{"compound": "beta-Li₃Sb", "method": "r2SCAN", "unit-cell edge length a [Å]": 6.532, "mass per unit volume [g cm⁻³]": 3.398, "mean nearest-neighbor separation [Å]": 2.828, "average distance d_avg from Sb to the 8 nearest atoms [Å]": 2.828, "measured": "a = 6.56 Å (β, cubic), density 3.29 g/cm³ (β)"}
{"compound": "ordered Sn₀.₂Ge₀.₈", "space_group": "R3m", "system": "-0.8% uniaxial strain parallel to [0001]", "method": "r2SCAN", "unit-cell edge length a [Å]": 4.154, "lattice parameter c [Å]": 50.42, "mass per unit volume [g cm⁻³]": 5.412, "mean nearest-neighbor separation [Å]": 2.497, "distance from tin to the closest atom in its first coordination shell [Å]": 2.582, "d_max from Sn to its first coordination shell [Å]": 2.640}
{"compound": "SnO2", "space_group": "Pbca", "system": "+1% biaxial strain in the (001) plane", "method": "HSE06", "unit-cell edge length a [Å]": 5.122, "cell parameter along the b axis [Å]": 10.09, "lattice parameter c [Å]": 5.098, "mass per unit volume [g cm⁻³]": 7.603, "mean nearest-neighbor separation [Å]": 2.065, "distance from oxygen to the closest atom in its first coordination shell [Å]": 2.050, "measured": "unstrained SnO2 (P42/mnm): density 7 g/cm³ (288 to 298 K)"}
{"compound": "γ-InSe", "method": "r2SCAN+D3(BJ)", "unit-cell edge length a [Å]": 4.023, "lattice parameter c [Å]": 25.30, "mass per unit volume [g cm⁻³]": 5.443, "mean nearest-neighbor separation [Å]": 2.645, "distance from indium to the closest atom in its first coordination shell [Å]": 2.644, "d_max from In to its first coordination shell [Å]": 2.787, "measured": "a = 4 Å (rhombohedral, X-ray diffraction), density 5.53 g/cm³ (rhombohedral)"}
{"compound": "cinnabar (HgS)", "method": "r2SCAN+D3(BJ)", "remark": "doubtful: two programs disagree under rev-vdW-DF2", "unit-cell edge length a [Å]": 4.184, "measured": "a = 4.149, c = 9.495 Å (cinnabar, 298 K, X-ray diffraction)"}
{"compound": "Pt₂TiS₂Se₄", "space_group": "P3m1", "method": "r2SCAN+rVV10", "unit-cell edge length a [Å]": 3.621, "lattice parameter c [Å]": 16.54, "mass per unit volume [g cm⁻³]": 7.233, "mean nearest-neighbor separation [Å]": 2.475}
{"compound": "ordered TiRh₂Si₀.₅Ge₀.₅", "space_group": "Cmmm", "system": "(001)-plane biaxial strain: -0.75%", "method": "PBEsol", "unit-cell edge length a [Å]": 5.504, "cell parameter along the b axis [Å]": 7.038, "lattice parameter c [Å]": 5.576, "mass per unit volume [g cm⁻³]": 9.350, "mean nearest-neighbor separation [Å]": 2.628, "distance from silicon to the closest atom in its first coordination shell [Å]": 2.623}
{"compound": "Ga₂AuPt₃Mg₄", "space_group": "C2", "method": "r2SCAN", "unit-cell edge length a [Å]": 8.867, "cell parameter along the b axis [Å]": 5.481, "lattice parameter c [Å]": 8.275, "mass per unit volume [g cm⁻³]": 9.543, "mean nearest-neighbor separation [Å]": 2.601, "interaxial angle β in the conventional cell [degrees]": 118.2}